Computed values

DFT-HSE06 gives the (0001) surface of rhombohedral TlTmSe2 (space group R-3m, rhombohedral) (terminated by half a layer of Tl, with Se beneath, from the bulk band edges) (remark: 4f levels left out) an ionization potential (IP) of 3.67 eV.

DFT-r2SCAN predicts that the (001) surface of tetragonal MgZrNi2Bi2 (space group I-42d, tetragonal) (terminated by 2 Ni, with MgZrBi2 beneath, from the bulk band edges) has an ionization potential (IP) of 3.68 eV.

DFT-HSE06 gives the (100) surface of tetragonal Na5CoO2S (space group P4/mmm, tetragonal) (Na2S-terminated, with Na3CoO2 beneath, from the bulk band edges) an ionization potential (IP) of 3.86 eV.

DFT-r2SCAN gives the (0001) surface of CaRhF6 (space group R-3) (ending in Ca over 3 F, from the bulk band edges) an ionization potential (IP) of 7.35 eV.

DFT-r2SCAN predicts that the (103) surface of tetragonal Cu2MgSiSe4 (space group I-42m, tetragonal) (Cu-terminated, with Se beneath, from the bulk band edges) has an ionization potential (IP) of 5.14 eV.

DFT-HSE06 gives the (101) surface of tetragonal Ag2InGaTe4 (space group I-4, tetragonal) (Te-terminated, with Ga, Te and In beneath, from the bulk band edges) an ionization potential (IP) of 5.49 eV.

DFT-HSE06 predicts that the (001) surface of monoclinic Tl2Te3 (space group C2/c, monoclinic) (terminated by half a layer of Te, with Te and Tl beneath, from the bulk band edges) has an ionization potential (IP) of 4.85 eV.

DFT-HSE06 gives the (10-1) surface of monoclinic CsCeF5 (space group P21/c, monoclinic) (terminated by F (out of 3 F), with F, half a layer of F, 2 F, F, CsCeF3, Cs2Ce2F2, CsCeF3, F, 2 F and 3 F beneath, from the bulk band edges) an ionization potential (IP) of 9.95 eV.

DFT-r2SCAN gives the (110) surface of wolframite-type MgMoO4 (terminated by 2 O, with MgMo beneath, from the bulk band edges) an ionization potential (IP) of 8.28 eV.

DFT-r2SCAN gives the (001) surface of Ag2Al2SeS3 (space group C2) (ending in S over Al, from the bulk band edges) an ionization potential (IP) of 6.38 eV.

DFT-HSE06 predicts that the (001) surface of monoclinic Zn(NO3)2·2H2O (space group P21/c, monoclinic) (terminated by 2 O, with N beneath, from the bulk band edges) has an ionization potential (IP) of 9.75 eV.

DFT-HSE06 gives the (001) surface of tetragonal MgCdSn2As4 (space group I-4, tetragonal) (terminated by half a layer of As, with MgSn beneath, from the bulk band edges) an ionization potential (IP) of 5.41 eV.

DFT-HSE06 predicts that the (01-12) surface of rhombohedral Ca4PtO6 (space group R-3c, rhombohedral) (terminated by half a layer of Ca, with O, O, Ca and PtO beneath, from the bulk band edges) has an ionization potential (IP) of 3.11 eV.

DFT-HSE06 predicts that the (110) surface of monoclinic Ba9La2S12 (space group C2/m, monoclinic) (S-terminated, with Ba, S, Ba, S and Ba beneath, from the bulk band edges) has an ionization potential (IP) of 5.20 eV.

DFT-HSE06 predicts that the (110) surface of orthorhombic Ca2Bi2O7 (space group Imma, orthorhombic) (terminated by half a layer of O, with O and 2 O beneath, from the bulk band edges) has an ionization potential (IP) of 7.96 eV.

r2SCAN+U predicts that the (11-20) surface of CrMoF6 (space group R-3) (ending in F over F and F, from the bulk band edges) has an ionization potential (IP) of 7.37 eV.

DFT-HSE06 predicts that the (010) surface of orthorhombic Cs2Al2As2O7 (space group Imm2, orthorhombic) (terminated by half a layer of Cs2O, with AlO beneath, from the bulk band edges) has an ionization potential (IP) of 5.39 eV.

DFT-HSE06 predicts that the (01-11) surface of trigonal Mg3Nb6O11 (space group P-3m1, trigonal) (Mg-terminated, with Nb beneath, from the bulk band edges) has an ionization potential (IP) of 2.77 eV.

DFT-HSE06 predicts that the (101) surface of tetragonal Sr3In2O6 (space group I4/mmm, tetragonal) (InO-terminated, with O beneath, from the bulk band edges) has an ionization potential (IP) of 4.95 eV.

DFT-HSE06 predicts that the (110) surface of monoclinic RbNa7Co2O6 (space group C2/m, monoclinic) (terminated by half a layer of Rb, with Na beneath, from the bulk band edges) has an ionization potential (IP) of 2.94 eV.

DFT-HSE06 predicts that the (10-11) surface of rhombohedral La3SnO6 (space group R-3, rhombohedral) (O-terminated, with La beneath, from the bulk band edges) has an ionization potential (IP) of 3.83 eV.

DFT-r2SCAN predicts that the (100) surface of cubic MgCr2Se4 (space group Fd-3m, cubic) (terminated by half a layer of Mg, with 2 Se beneath, from the bulk band edges) has an ionization potential (IP) of 5.81 eV.

DFT-r2SCAN gives the (01-11) surface of Ba3SrNb2O9 (space group P-3m1) (ending in half a plane of BaO over Ba, from the bulk band edges) an ionization potential (IP) of 3.89 eV.

r2SCAN+rVV10 gives the (100) surface of orthorhombic ordered Cd0.25Zn0.75Se (space group Amm2, orthorhombic) (Zn2Se2-terminated, with CdZnSe2 beneath, from the bulk band edges) an ionization potential (IP) of 5.90 eV.

DFT-HSE06 predicts that the (001) surface of orthorhombic BaTiO3 (space group C2221, orthorhombic) (terminated by BaO2 (out of BaO3), with Ti beneath, from the bulk band edges) has an ionization potential (IP) of 5.45 eV.

DFT-r2SCAN predicts that the (111) surface of double perovskite Ba2YSbO6 (space group Fm-3m, cubic) (terminated by half a layer of Y, with BaO3 beneath, from the bulk band edges) has an ionization potential (IP) of 3.17 eV.

DFT-r2SCAN predicts that the (11-1) surface of monoclinic CuZn3O(PO4)2 (space group C2/m, monoclinic) (O-terminated, with O (out of ZnO), Zn (out of ZnO) and P beneath, from the bulk band edges) has an ionization potential (IP) of 6.71 eV.

r2SCAN+rVV10 predicts that the (40-1) surface of monoclinic Li2Nb4O11 (space group C2/m, monoclinic) (O-terminated, with Li (out of LiO), half a layer of Nb, 2 O, O (out of LiO) and Nb beneath, from the bulk band edges) has an ionization potential (IP) of 7.53 eV.

DFT-HSE06 gives the (010) surface of triclinic Ag2PdIrF8 (space group P-1, triclinic) (Ag-terminated, with F beneath, from the bulk band edges) an ionization potential (IP) of 7.45 eV.

DFT-HSE06 gives the (10-14) surface of rhombohedral ZrNb3(PO4)6 (space group R3, rhombohedral) (ZrNbO4-terminated, with O beneath, from the bulk band edges) an ionization potential (IP) of 5.21 eV.

DFT-HSE06 gives the (111) surface of monoclinic CuSiF6·4H2O (space group P21/c, monoclinic) (F-terminated, with 2 H beneath, from the bulk band edges) an ionization potential (IP) of 8.87 eV.

r2SCAN+rVV10 gives the (10-1) surface of Sr2AlGeP (space group P21/m) (ending in Ge over Sr, from the bulk band edges) an ionization potential (IP) of 3.14 eV.